First-principles data

## ZrPd5Ga2 (I4/mmm, no. 139)
r²SCAN results
number of electrons in occupied 4p states per Ga atom: 2.2
normalized first moment of the occupied Ga 4p projected density of states about EF: -4.42 eV

## La2Rh3PdAs4 (P-4m2, no. 115)
r²SCAN results
number of electrons in occupied 5d states per La atom: 2.2
normalized first moment of the occupied La 5d projected density of states about EF: -2.72 eV
number of electrons in occupied 4f states per La atom: 0.2
normalized first moment of the occupied La 4f projected density of states about EF: -1.93 eV
number of electrons in occupied 4d states per Rh atom: 8.3
normalized first moment of the occupied Rh 4d projected density of states about EF: -2.83 eV

## NbMnCoIr (Pmmm)
r²SCAN results
number of electrons in occupied 5d states per Ir atom: 8.0
normalized first moment of the occupied Ir 5d projected density of states about EF: -3.98 eV

## Y2IrSe (R-3m, no. 166)
r²SCAN results
number of electrons in occupied 4d states per Y atom: 1.9
normalized first moment of the occupied Y 4d projected density of states about EF: -3.03 eV
number of electrons in occupied 5d states per Ir atom: 8.3
normalized first moment of the occupied Ir 5d projected density of states about EF: -2.42 eV
number of electrons in occupied 4p states per Se atom: 4.7
normalized first moment of the occupied Se 4p projected density of states about EF: -3.93 eV

## ZnAs2F8 (C2/c, no. 15)
r2SCAN+rVV10 results
number of electrons in occupied 2p states per F atom: 5.6
VBM-referenced center of mass of the occupied F 2p partial DOS: -3.41 eV

## Ba2SrBi6Ta6O27 (Immm)
r²SCAN results
number of electrons in occupied 5p states per Ba atom: 5.9
VBM-referenced center of mass of the occupied Ba 5p partial DOS: -10.06 eV
number of electrons in occupied 6s states per Bi atom: 1.8
VBM-referenced center of mass of the occupied Bi 6s partial DOS: -8.78 eV
number of electrons in occupied 6p states per Bi atom: 1.3
VBM-referenced center of mass of the occupied Bi 6p partial DOS: -3.69 eV

## La3CoO7 (Cmcm, no. 63)
r2SCAN+U results
number of electrons in occupied 5d states per La atom: 1.1
normalized first moment of the occupied La 5d projected density of states about EF: -2.23 eV
number of electrons in occupied 4f states per La atom: 0.2
normalized first moment of the occupied La 4f projected density of states about EF: -1.29 eV
number of electrons in occupied 3d states per Co atom: 6.8
normalized first moment of the occupied Co 3d projected density of states about EF: -4.57 eV

## C17H8F3N5 (P-1)
r2SCAN+rVV10 results
number of electrons in occupied 2p states per C atom: 2.6
VBM-referenced center of mass of the occupied C 2p partial DOS: -5.54 eV
number of electrons in occupied 1s states per H atom: 0.7
VBM-referenced center of mass of the occupied H 1s partial DOS: -6.21 eV
number of electrons in occupied 2p states per N atom: 3.2
VBM-referenced center of mass of the occupied N 2p partial DOS: -4.32 eV

## RuRhPt2 (I-4m2)
r²SCAN results
number of electrons in occupied 4d states per Ru atom: 7.2
normalized first moment of the occupied Ru 4d projected density of states about EF: -2.89 eV
number of electrons in occupied 4d states per Rh atom: 8.2
normalized first moment of the occupied Rh 4d projected density of states about EF: -3.05 eV
number of electrons in occupied 5d states per Pt atom: 8.8
normalized first moment of the occupied Pt 5d projected density of states about EF: -3.98 eV

## TaNi15Ge4 (P4/mmm, no. 123)
r²SCAN results
number of electrons in occupied 4p states per Ge atom: 3.1
normalized first moment of the occupied Ge 4p projected density of states about EF: -5.08 eV

## HoTi2Ga4 (I4/mmm)
r²SCAN results
number of electrons in occupied 5d states per Ho atom: 2.2
normalized first moment of the occupied Ho 5d projected density of states about EF: -2.33 eV
number of electrons in occupied 3d states per Ti atom: 2.9
normalized first moment of the occupied Ti 3d projected density of states about EF: -1.51 eV
number of electrons in occupied 4s states per Ga atom: 1.1
normalized first moment of the occupied Ga 4s projected density of states about EF: -6.80 eV

## NiAl2TeO6 (C2/c)
r2SCAN+U results
number of electrons in occupied 3d states per Ni atom: 8.2
VBM-referenced center of mass of the occupied Ni 3d partial DOS: -3.04 eV
number of electrons in occupied 3p states per Al atom: 0.7
VBM-referenced center of mass of the occupied Al 3p partial DOS: -4.13 eV
number of electrons in occupied 5s states per Te atom: 1.5
VBM-referenced center of mass of the occupied Te 5s partial DOS: -8.46 eV

## Ni2CoSb (P4/mmm, no. 123)
r²SCAN results
number of electrons in occupied 3d states per Ni atom: 8.9
normalized first moment of the occupied Ni 3d projected density of states about EF: -2.14 eV
number of electrons in occupied 3d states per Co atom: 7.9
normalized first moment of the occupied Co 3d projected density of states about EF: -2.01 eV
number of electrons in occupied 5s states per Sb atom: 1.6
normalized first moment of the occupied Sb 5s projected density of states about EF: -10.91 eV

## Sc12Ni6Ge (Im-3, no. 204)
r²SCAN results
number of electrons in occupied 3d states per Sc atom: 1.9
normalized first moment of the occupied Sc 3d projected density of states about EF: -1.50 eV
number of electrons in occupied 3d states per Ni atom: 8.9
normalized first moment of the occupied Ni 3d projected density of states about EF: -2.21 eV
number of electrons in occupied 4s states per Ge atom: 1.5
normalized first moment of the occupied Ge 4s projected density of states about EF: -8.63 eV

## YPdPt2Ge2 (P-3m1, no. 164)
r²SCAN results
number of electrons in occupied 4s states per Ge atom: 1.4
normalized first moment of the occupied Ge 4s projected density of states about EF: -9.65 eV
number of electrons in occupied 4p states per Ge atom: 2.9
normalized first moment of the occupied Ge 4p projected density of states about EF: -4.24 eV

## Sr2CaPd2Pt7 (R-3m, no. 166)
r²SCAN results
number of electrons in occupied 4d states per Pd atom: 9.4
normalized first moment of the occupied Pd 4d projected density of states about EF: -2.60 eV
number of electrons in occupied 5d states per Pt atom: 9.1
normalized first moment of the occupied Pt 5d projected density of states about EF: -3.19 eV

## Ca2CuGa3Ge4 (P-4m2, no. 115)
r²SCAN results
number of electrons in occupied 4s states per Ge atom: 1.4
normalized first moment of the occupied Ge 4s projected density of states about EF: -8.72 eV
number of electrons in occupied 4p states per Ge atom: 3.1
normalized first moment of the occupied Ge 4p projected density of states about EF: -3.58 eV

## NaLiTlBr3 (P21/m, no. 11)
r2SCAN+rVV10 results
number of electrons in occupied 6s states per Tl atom: 1.9
VBM-referenced center of mass of the occupied Tl 6s partial DOS: -3.31 eV
number of electrons in occupied 6p states per Tl atom: 0.8
number of electrons in occupied 4p states per Br atom: 5.6
VBM-referenced center of mass of the occupied Br 4p partial DOS: -1.54 eV

## RbCrVS3 (P21/m)
r²SCAN results
number of electrons in occupied 3p states per S atom: 4.8
VBM-referenced center of mass of the occupied S 3p partial DOS: -3.80 eV

## Ta2Fe5GaB2 (P4/mbm, no. 127)
r²SCAN results
number of electrons in occupied 5d states per Ta atom: 3.9
normalized first moment of the occupied Ta 5d projected density of states about EF: -3.04 eV
number of electrons in occupied 3d states per Fe atom: 6.9
normalized first moment of the occupied Fe 3d projected density of states about EF: -2.18 eV
number of electrons in occupied 4s states per Ga atom: 1.1
normalized first moment of the occupied Ga 4s projected density of states about EF: -7.55 eV

## La2AuZn3 (Fmmm, no. 69)
r²SCAN results
number of electrons in occupied 5d states per La atom: 2.7
normalized first moment of the occupied La 5d projected density of states about EF: -2.09 eV
number of electrons in occupied 4f states per La atom: 0.2
normalized first moment of the occupied La 4f projected density of states about EF: -1.45 eV
number of electrons in occupied 5d states per Au atom: 9.6
normalized first moment of the occupied Au 5d projected density of states about EF: -4.91 eV

## LaAu2 (P6/mmm, no. 191)
r²SCAN results
number of electrons in occupied 5d states per La atom: 2.1
normalized first moment of the occupied La 5d projected density of states about EF: -2.76 eV
number of electrons in occupied 4f states per La atom: 0.2
normalized first moment of the occupied La 4f projected density of states about EF: -2.24 eV
number of electrons in occupied 5d states per Au atom: 9.6
normalized first moment of the occupied Au 5d projected density of states about EF: -4.68 eV

## C11H15Cl2NO6 (P-1, no. 2)
r2SCAN+rVV10 results
number of electrons in occupied 2p states per N atom: 3.3
VBM-referenced center of mass of the occupied N 2p partial DOS: -7.75 eV
number of electrons in occupied 3p states per Cl atom: 5.1
VBM-referenced center of mass of the occupied Cl 3p partial DOS: -3.64 eV

## PtZn4 (I4/m, no. 87)
r²SCAN results
number of electrons in occupied 5d states per Pt atom: 9.4
normalized first moment of the occupied Pt 5d projected density of states about EF: -3.84 eV
number of electrons in occupied 3d states per Zn atom: 10
normalized first moment of the occupied Zn 3d projected density of states about EF: -7.93 eV